[r²SCAN] InP, vanadium dopant on an In site, uncharged, 2 unpaired e⁻: distance of the vanadium atom from its nominal lattice position = 0.01 Å
[optB88-vdW//rev-vdW-DF2] *CH2CH2CHC → *CHCH2CHC + *H over Rh(211) (remark: not checked against measurements): Δ_rE for separately adsorbed species = -0.12 eV